Calculated properties

rhombohedral V3OsSi4 (space group R3); DFT-r2SCAN; lowest optical vibration 152 cm⁻¹; highest vibration at Γ, without the longitudinal shift 493 cm⁻¹; root-mean-square frequency of the vibrations 291 cm⁻¹
tetragonal Tl2AgCuI4 (space group I-42m); r2SCAN+rVV10; lowest optical vibration 21 cm⁻¹; highest vibration at Γ, with the longitudinal shift 147 cm⁻¹; frequency of Cu in step with its own copies 97 cm⁻¹